Calculated properties

1. orthorhombic CsRb₃Ir₄Ta₄O₂₄ [Pmm2]: r2SCAN maximum atomic magnetic moment μ_max 1.00 Bohr magnetons, magnetisation μ0M 0.00 T, min(E_non-FM) − EFM -12 meV per magnetic atom
2. monoclinic Rb₂YReN₄ [Pc]: r2SCAN density 4.95 g/cm³, energy relative to the most stable decomposition products 40 meV atom⁻¹, cohesive energy (E_coh) 4.84 eV/atom
3. trigonal KHf₂SbSe₆ [P3̄1m]: r2SCAN density 5.20 g/cm³, energy relative to the most stable decomposition products -13 meV atom⁻¹, cohesive energy (E_coh) 4.40 eV/atom
4. tetragonal Rb₂MgH₄ [I4/mmm], wavelength: 248, thickness: 2000, diameter: 50, bias: 3, gap: HSE06, bands: semilocal: AMSET (on r2SCAN's bands) μe in the photodiode 268.4 cm2/V·s, μp in the photodiode 27.2 cm2/V·s
5. rhombohedral CdGaAsS [R3m]: r2SCAN+rVV10 computed bandgap 1.04 eV
6. triclinic nickel metavanadate (NiV₂O₆) [P1̄]: r2SCAN+U computed smallest valence-to-conduction band separation at the same k-point 2.25 eV
7. hexagonal Ba₂C₁₂HF [P6̄m2]: PBEsol electrical resistivity at 300 K 10.2 micro-ohm cm
8. tetragonal SiTe₄(001) surface [P4̄]: r2SCAN+rVV10 surface energy 0.16 J/m2
9. α-bismuth triborate [C2], temperature: 300: Boltzmann equation in r2SCAN r2SCAN BTE lattice thermal conductivity at 300 K, averaged over x, y and z 4.38 W/(m·K), lattice thermal conductivity along the least conductive direction at 300 K (r2SCAN) 1.81 W/(m·K), r2SCAN anisotropy ratio (max/min) of the lattice thermal conductivity κL at 300 K 4.5, r2SCAN average phonon linewidth-to-frequency ratio at 300 K 4.3 %, relative coherence contribution to the lattice thermal conductivity at 300 K (BTE, r2SCAN) 6.13 %
10. PbLa4Ti4O15 [P-3c1]: PBEsol electronic dielectric constant 6.54, min ω_opt(Γ) 43 cm⁻¹, ω_max(Γ) with LO–TO splitting 761 cm⁻¹, average frequency ω_avg of the polar lattice vibrations 108 cm⁻¹
11. monoclinic Cu₂HfSe₃ [C2/m], temperature: 600, bands: hse06, carriers: holes, doping: 19: AMSET without the carriers' screening of phonons (r2SCAN's bands fitted to HSE06's, with spin-orbit coupling) thermoelectric power from AMSET for 10¹⁹ holes/cm³ at 600 K 354 uV/K, AMSET power factor S²σ at optimal hole doping at 600 K 12.9 μW/(cm K²), maximum p-type power factor along the best axis at 600 K from AMSET 27.3 μW/(cm K²), p-type power factor anisotropy at 600 K (AMSET, best-axis peak over worst-axis value at the same doping) 5.5, p-type zT_max at 600 K for an assumed κ_lat 0.37
12. hexagonal Rh₂B [P6₃/mmc]: a learned potential, on a structure that the potential relaxed and DFT didn't MLIP-relaxed volume (no DFT relaxation) 11.33 Å3/atom, energy of formation ΔEf from a machine-learned interatomic potential at the geometry optimized with that potential rather than DFT -0.226 eV/atom, MLP-predicted formation energy with respect to competing phases for a structure relaxed by the MLP only, without DFT 50 meV atom⁻¹
13. tetragonal ordered MgSe₀.₅S₀.₅ [P4/mmm]: r2SCAN+rVV10 bulk modulus 74 GPa
14. MgZnAsBr [P-3m1]: HSE06 computed smallest valence-to-conduction band separation at the same k-point 2.00 eV
15. GdYO2Se [P3m1]: r2SCAN with the gap of HSE06, with independent particles film extinction coefficient at 193 nm 0.90, film RI at 193 nm 2.87
16. tetragonal Ba₂AgCd₂V₃O₁₂ [I4₁/acd]: HSE06 computed bandgap 4.15 eV
17. CrRuB4 [Pmma]: SCAN magnetic moment per atom 0.00 μ_B/atom
18. cubic ordered In₀.₈₇₅Ga₀.₁₂₅P [F4̄3m]: r2SCAN+rVV10 ΔHf -0.36 eV/atom
19. orthorhombic VWO₄ [Pnc2]: r2SCAN+U bulk modulus 221 GPa
20. rhombohedral SnBi₃Sb₆ [R3m]: phonons alone in PBEsol, at 300 K electron MFP at 300 K 8.9 nm
21. orthorhombic TiTaO₃N(100) surface [P2₁2₁2₁]: r2SCAN surface energy 1.40 J/m2
22. LuAgMgTe3 [P3m1]: r2SCAN magnetic moment per atom 0.00 μ_B/atom
23. rhombohedral ScZrN₂ [R3̄m]: phonons alone in r2SCAN, at 300 K electron λ_mfp (300 K, r2SCAN) 8.1 nm
24. tetragonal ZnBeTe₂(102) surface [I4̄2d]: r2SCAN+rVV10 surface energy 0.50 J/m2